DFT results

VZrTa10 [C2/m] by HISS -> theoretical band gap 0.0 eV